Simulation summary

When C15 LaMg2 in Fd-3m is calculated with r²SCAN, the ħω_p (r²SCAN) is 3.42 eV, the 300 K resistivity of 8-nm-wide square nanowires calculated with the r²SCAN functional is 75.4 μΩ-cm, the ρ$_{ph}$(77 K) from Ziman's formula with r2SCAN is 11.48 μΩ-cm, the r2SCAN Drude scattering time τ at 300 K is 7.7 fs, the temperature coefficient of the phonon-limited resistivity at 300 K in r2SCAN is 0.345 % per K and the r2SCAN electrical resistivity anisotropy ratio (max/min) is 1.00.